First-principles data

compound & symmetry & method & net magnetization [Bohr magnetons per atom] \\
\hline
Cs$_{2}$ReCl$_{6}$ & Fm$\bar{3}$m & GGA-PBE & 0.00 \\
Rb$_{2}$TiF$_{6}$ & P$\bar{3}$m1 & r²SCAN & 0.00 \\